Computed values

1. c-BN, magnesium dopant on a boron site (Mg_B), charge +1, spin 1, about C3v symmetry, nucleus: B with 4 N at 1.51 to 1.58 Å, 1.51 Å from the atom with the most spin, mean of 3 alike: DD-PBE0 on HSE06 geometries (remark: probably depends on the cell's size) isotropic hyperfine parameter a for ¹¹B -6.66 MHz, ¹¹B anisotropic hyperfine constant b (A∥ = a + 2b) 0.51 MHz, CQ(¹¹B) -0.29 MHz, ∫(ρ↑ − ρ↓) dV over the atom's Voronoi cell -0.004 electrons